Calculated properties

formula  method  remark  result
amorphous (Ta2O5)0.483(Nb2O5)0.212(TiO2)0.305  r2SCAN+rVV10  a learned potential made the glass  density 5.993 g/cm³; Young's modulus 84.403 GPa; mean coordination of the cations 5.526; mean bond length 1.940 Å; formation energy -3.011 eV/atom
amorphous (ZrO2)0.57(HfO2)0.218(BaO)0.176(Sc2O3)0.036  r2SCAN+rVV10  a learned potential made the glass  mean Born charge (Ba) 2.83 e; mean Born charge (Hf) 4.76 e; mean Born charge (O) -2.50 e; mean Born charge (Sc) 3.75 e; mean Born charge (Zr) 4.96 e